Calculated properties

| Compound | System | Functional | Remark | Mean ICOHP of the intact Ti–N back bonds before modification, for surface Ti bonded to 1 S of the added atoms [eV] | Average Ti-N back-bond ICOHP after surface modification (unbroken bonds, surface Ti with 1 added S) [eV] |
|---|---|---|---|---|---|
| initially bare TiN(100), after adsorbing 2.8 S per nm² | 0.71 nm² cell | r2SCAN+rVV10 | a rebuilt layer, which a real surface needn't reach; from a provisional projection | -3.39 | -2.84 |